Computed values

We ran r2SCAN+rVV10 on a sheet of TiHfS₂Se₂ (space group Pm) (1L nanosheet) and found that its ionisation energy is 5.7 eV.
When NiRu₂ (space group P3̄m1) is calculated with AM05, the lowest ω_opt(Γ) (< 0 if imaginary) is 105.8 cm-1.
We ran GGA-PBEsol on the (100) surface of Cs2SnBrCl5 (space group I4mm) (11.1 Å film) and found that its conduction band minimum below the vacuum level is 4.6 eV.
We ran GGA-PBE on the (001) surface of Sc2GaN3 (space group I4/mmm) (6.6 Å film) and found that its ionisation energy is 3.4 eV.
We ran WC on Cd₃ZnO₄ (space group P4̄3m) and found that its average volume per atom is 15 Å³ per atom.
We ran LDA on the (100) SnGe surface (space group Fmmm) (11.0 Å thick film) (remark: doubtful) and found that its near-Fermi-level density of states (DOS, window half-width ≈ 0.2 eV) is 0.441 states/eV per atom.
We ran HSE06@PBE on BiSbSeTe₂ (space group R3m) (remark: doubtful: the gap is so narrow that the bands may be crossed or inverted) and found that its theoretical direct band gap is 0.026 eV.
When CuCoTe₄ (space group P2₁/c) is calculated with GGA-PBEsol, the near-Fermi-level density of states (DOS, window half-width ≈ 0.4 eV) is 0.416 states/eV per atom.
We ran PET-OMAD-S+D3(BJ) (machine-learned potential) on Hf substituting for Bi (next to 2 Se and 4 Te) in Bi2Sb4Se2Te7 (space group P1) (1 in 4) and found that its energy of substitution is -1.6 eV.
We ran SevenNet-0 (machine-learned potential) on the neutral C interstitial (Cᵢ) in B1 scandium(III) nitride (54-atom cell, Sc-rich growth conditions) and found that its E_f is 3.7 eV.
When RuNiCo₂Si₈ (space group I4/mmm) is calculated with GFN1-xTB (tight binding), the bulk elastic modulus is 135 GPa.
We ran PET-OMAD-S (machine-learned potential) on a Sr-on-Ca substitution (Sr_{Ca}) in In₂Ca (space group P6₃/mmc) (sublattice concentration 1/12) and found that its energy of substitution is 0.0 eV.